Simulation summary

Compound & Space group & System & Functional & Remark & Result \\
\hline
Ti4AlN3 & P63/mmc & sulfur atom occupying a nitrogen lattice site (site 2 of 2), 16.7% S doping & hybrid DFT (HSE06) & doubtful & total spin moment m_s of the cell 0.440 μ_B; max. atomic spin moment m_s 0.265 μ_B \\
Ag4Al3 & I4mm & nickel atom occupying an aluminum lattice site (site 3 of 3), 1 out of 15 & DFT (r2SCAN) & - & substitutional energy -1.10 eV \\
ordered SrMg0.5Zn0.5 & - & thin (110)-oriented layer, around 14 Å in thickness, indices relative to the ordered structure's axes & DFT (r2SCAN) & - & work function φ 2.73 eV \\
Mg2CdSe2Te(100) surface & Cmc21 & 6.5 Å thick film & HSEsol & - & electron affinity (EA) 3.16 eV \\